Computed values

We ran HSE06 ΔSCF on r2SCAN+rVV10 geometries on an N atom (in C6H23HfN6Ti; bonded to 2 H, Hf and Ti) of the adsorbed product of the step Hf-N-H* + Ti(NMe2)4 → Hf-N-Ti(NMe2)3* + HNMe2 (earlier: HfCl4 binds at N-H and loses Cl as HCl, then NH3 replaces the grafted group's Cl with NH2, releasing HCl (three times)) on NH2/NH-terminated β-Si3N4(0001) with 6.0 NH2 nm⁻² and 6.0 NH nm⁻² (surface coverage 0.67 nm⁻²) (remark: not checked against measurements; the product may have lower forms) and found that its N 1s binding energy shift relative to N bonded to 3 H in gas-phase NH3 is -4.41 eV.